CHCCHCHCC on Ru(10-11) by rev-vdW-DF2 => adsorbate net charge from Bader charge analysis -1.36 e, work function shift on adsorption at 1 adsorbate per 0.93 nm² -0.54 eV, maximum harmonic vibrational wavenumber of the adsorbate 3025 cm⁻¹